Simulation summary

At the PET-MAD level, the (0001) facet of Ni<sub>12</sub>Ge<sub>4</sub>BTe<sub>7</sub> in #160 shows a ΔE<sub>ads</sub> of undissociated H<sub>2</sub>O (relaxed and computed with an ML potential) of -0.62 eV.